Simulation summary

- Zn$_{5}$S$_{2}$Se$_{2}$Te [R3m], +1.6% biaxial strain in the (0001) plane: Stillinger-Weber (force field) strain energy 6.304 meV atom⁻¹, half-trace of the in-plane stress tensor (compression negative) 2.703 GPa
- Si$_{2}$CGe [Pmn2$_{1}$], -0.75% biaxial strain in the (001) plane: PET-MAD-S 1.6 (machine-learned potential) strain energy 1.629 meV atom⁻¹, half-trace of the in-plane stress tensor (compression negative) -2.374 GPa
- Hg$_{2}$ZnTe$_{3}$ [Imm2], +1% uniaxial strain along [010]: LDA strain energy 0.472 meV atom⁻¹, uniaxial stress (+ tensile, − compressive) 0.493 GPa
- molybdenum trioxide, 2D form, -1% biaxial strain in its plane: PET-OMat-S (machine-learned potential) strain energy 1.719 meV atom⁻¹, mean in-plane stress (σ$_{xx}$ + σ$_{yy}$)/2 (negative in compression) -1.581 N/m
- wurtzite gallium phosphide, +3.6% shear strain between [0001] and [11-20]: GFN1-xTB (tight binding) strain energy 2.930 meV atom⁻¹, shear stress τ 1.162 GPa
- ScGa$_{2}$AlO$_{6}$ [R3], +1.5% biaxial strain in the (0001) plane: MACE-MPA-0 (machine-learned potential) strain energy 5.789 meV atom⁻¹, half-trace of the in-plane stress tensor (compression negative) 5.998 GPa
- Ba$_{2}$SbI [P4/mmm], +0.8% biaxial strain in the (001) plane: PET-OMAD-S (machine-learned potential) strain energy 1.080 meV atom⁻¹, half-trace of the in-plane stress tensor (compression negative) 0.507 GPa
- GeSi$_{5}$C$_{2}$ [R3m], +2% biaxial strain in the (0001) plane, other dimensions held: GFN1-xTB (tight binding) (remark: doubtful: it relaxed to a cell whose proportions differ from the given one's by over 8%) strain energy 8.930 meV atom⁻¹, half-trace of the in-plane stress tensor (compression negative) 4.423 GPa
- Ge$_{5}$SiN$_{8}$ [Pm], +1% uniaxial strain along [001]: PBE strain energy 0.831 meV atom⁻¹, uniaxial stress (+ tensile, − compressive) 2.247 GPa
- niobium pentoxide [P2$_{1}$/m], +2.4% uniaxial strain along [100]: PET-OMAD-S+D3(BJ) (machine-learned potential) (remark: doubtful: it relaxed to a cell whose proportions differ from the given one's by over 8%) strain energy 2.178 meV atom⁻¹, uniaxial stress (+ tensile, − compressive) 1.590 GPa
- α-tin monosulfide [Pnma], +2.4% biaxial strain in the (100) plane: LDA strain energy 7.248 meV atom⁻¹, half-trace of the in-plane stress tensor (compression negative) 1.963 GPa
- In$_{2}$AlGaN$_{4}$ [P3m1], +0.8% uniaxial strain along [11-20]: GFN1-xTB (tight binding) strain energy 0.295 meV atom⁻¹, uniaxial stress (+ tensile, − compressive) 0.787 GPa
- Ti$_{2}$AlN [P6$_{3}$/mmc], -3% biaxial strain in the (0001) plane: PET-MAD-S 1.6 (machine-learned potential) strain energy 20.17 meV atom⁻¹, half-trace of the in-plane stress tensor (compression negative) -8.895 GPa
- 1T-HfS2 [P-3m1], -2% uniaxial strain along [1-100]: r2SCAN+D3(BJ)-ATM strain energy 4.140 meV atom⁻¹, uniaxial stress (+ tensile, − compressive) -2.949 GPa
- cubic lanthanum aluminate [Pm$\bar{3}$m], +1.5% uniaxial strain along [110]: PBEsol strain energy 2.467 meV atom⁻¹, uniaxial stress (+ tensile, − compressive) 5.110 GPa
- GeSiO$_{4}$ [P2$_{1}$/c], +0.5% uniaxial strain along [010]: rigid-ion Morse (force field) strain energy 0.222 meV atom⁻¹, uniaxial stress (+ tensile, − compressive) 1.599 GPa
- Pb$_{2}$Sn$_{2}$S$_{3}$Se [Pm], +1.5% shear strain between [010] and [100]: PBE strain energy 0.420 meV atom⁻¹, shear stress τ 0.242 GPa
- Y$_{3}$Sc$_{2}$AlN$_{6}$ [Cm], -0.8% biaxial strain in the (100) plane: PBEsol strain energy 2.056 meV atom⁻¹, half-trace of the in-plane stress tensor (compression negative) -3.246 GPa
- In$_{6}$PAs$_{4}$Sb [Pm], -2% biaxial strain in the (001) plane: PET-OMAD-S+D3(BJ) (machine-learned potential) strain energy 7.804 meV atom⁻¹, half-trace of the in-plane stress tensor (compression negative) -2.302 GPa
- Cd$_{3}$Zn$_{2}$O$_{5}$ [R$\bar{3}$m], +1% uniaxial strain along [0001]: PET-MAD-S 1.6 (machine-learned potential) strain energy 0.669 meV atom⁻¹, uniaxial stress (+ tensile, − compressive) 1.846 GPa
- LaAgTa$_{2}$O$_{7}$ [I$\bar{4}$m2], -1% uniaxial strain along [110]: PBE strain energy 0.795 meV atom⁻¹, uniaxial stress (+ tensile, − compressive) -1.547 GPa
- Ti$_{3}$Mo$_{3}$Al$_{4}$ [Amm2], +2.25% shear strain between [001] and [100]: MACE-MPA-0 (machine-learned potential) strain energy 2.307 meV atom⁻¹, shear stress τ 2.068 GPa
- LaPt$_{5}$ [P6/mmm], +3% biaxial strain in the (0001) plane, other dimensions held: PBEsol strain energy 40.64 meV atom⁻¹, half-trace of the in-plane stress tensor (compression negative) 11.13 GPa
- beta-lutetium pyrosilicate, -1% biaxial strain in the (010) plane: MACE-MPA-0 (machine-learned potential) strain energy 2.065 meV atom⁻¹, half-trace of the in-plane stress tensor (compression negative) -2.615 GPa